First-principles data

Formula & Symmetry & Case & Functional & Remark & Result \\
\hline
La2 Ni3 Si4 Zn1 & C222 & substitutional Mn on the Ni site (5-fold site), on 1 of 9 sublattice sites & DFT (PBEsol) & - & substitution energy E_sub 1.42 eV \\
Mo4 Ta3 Ti1 & P4/mmm & substitutional Zr on the Ta site (site 2 of 3), on 1 of 12 sublattice sites & hybrid DFT (HSE06) & - & substitution energy E_sub 0.97 eV \\
C4 Nb1 Ta1 Ti2 & Pmmm & neutral Ti vacancy, 32-atom simulation cell & r2SCAN+SOC & - & density of states within about 0.4 eV of the Fermi energy 0.243 states/eV per atom \\
ordered HgSe0.5Te0.5(100) surface & P-4m2 & d_slab = 11.2 Å & DFT (r2SCAN) & - & theoretical direct gap Eg,dir 0.486 eV \\
Ge1 Hg2 Te4 & I-4 & substitutional In on the Hg site (site 1 of 2), on 1 of 10 sublattice sites & DFT (LDA) & - & theoretical HOMO-LUMO energy gap ΔEHL 0.000 eV \\
Ca3LaNi8 & R3m & neutral Ni vacancy (site 2 of 4), 36-atom cell & optPBE-vdW & - & density of states within about 0.4 eV of the Fermi energy 0.758 states/eV per atom \\
Fe1 Sb1 Zr1(11-20) surface & P63mc & d_slab = 4.3 Å & DFT (r2SCAN) & doubtful & γ_surf 1.20 J/m² \\
La1 Mg2 Zn4 & I4/mmm & neutral La vacancy, 28-atom simulation cell & DFT (r2SCAN) & - & density of states within about 0.4 eV of the Fermi energy 0.311 states/eV per atom \\
CaCu4Zn2 & I4/mmm & - & DFT (r2SCAN) & - & volume per atom 14.6 Å³ per atom \\
SnAs (tin arsenide) & - & slab cut parallel to the (110) plane, thickness ≈ 12 Å, Si substituted for the outermost Sn & WC & doubtful & density of states within about 0.2 eV of the Fermi energy 0.368 states/eV per atom \\
Li2 Ni1 O2(0001) surface & P-3m1 & d_slab = 4.9 Å & HSE12s & - & theoretical VBM–CBM gap 3.46 eV \\
K2 Nb1 O6 Ta1 & Cm & substitutional Hf on the Ta site, on 1 of 4 sublattice sites & DFT (PBEsol) & - & substitution energy E_sub 0.81 eV \\
HfO2 (hafnia) & Pca21 & substitutional Ca on the Hf site, on 1 of 8 sublattice sites & vdW-DF-C09 & - & net μ_spin per cell 2 μB; max. atomic spin moment ms 0.486 μB \\
Mo2 S5 Se3 Sn2 & Cm & - & TM & doubtful: it includes the strain energy of another functional's geometry & ΔEf -0.49 eV atom⁻¹ \\
Al6 As5 P1 & Cm & - & hybrid DFT (HSE06) & - & theoretical direct gap Eg,dir 2.380 eV \\
Ag1 Mg2 Y1 & F-43m & neutral Y antisite on the Mg site (next to 4 Mg and 4 Y), 32-atom simulation cell & r2SCAN+SOC & - & density of states within about 0.4 eV of the Fermi energy 0.490 states/eV per atom \\
H6 Mn1 Na1 Rb2 & P-3m1 & - & revTPSS & - & electron effective mass m* 1.91 m0 \\
Ga8S8Te3Se & Pmm2 & - & r2SCAN+D3(BJ) & doubtful: it includes the strain energy of another functional's geometry & ΔH_mix relative to Ga2S2Te (I41md) and Ga2S2Se (I41md) 2.001 meV atom⁻¹ \\
As1 Ga5 N4 & R3m & substitutional C on the N site (site 2 of 4), on 1 of 16 sublattice sites & N12 & - & density of states within about 0.4 eV of the Fermi energy 0.064 states/eV per atom \\
Cd1 K1 Sn1 Te4 Tl1(010) surface & I222 & d_slab = 12.6 Å & HSEsol & doubtful: it includes the strain energy of another functional's geometry & γ_surf 0.18 J/m² \\
Al4 N1 P3 & Amm2 & neutral Al vacancy (next to 4 P), 32-atom host supercell, chemical potentials taken from the elemental phases & DFT (r2SCAN) & - & energy of formation 4.28 eV \\
Ag4 Cu1 Mg5(101) surface & P4/mmm & d_slab = 12.6 Å & DFT (PBEsol) & doubtful & density of states within about 0.2 eV of the Fermi energy 0.309 states/eV per atom \\
Ge2Si5C5Sn2 & R3m & neutral Cu interstitial, 42-atom cell & r2SCAN+SOC & - & density of states within about 0.4 eV of the Fermi energy 0.105 states/eV per atom \\
Ca1 Mg1 Sb1(100) surface & I4/mmm & d_slab = 8.8 Å & HISS & doubtful: the gap is so narrow that the bands may be crossed or inverted & theoretical direct gap Eg,dir 0.563 eV \\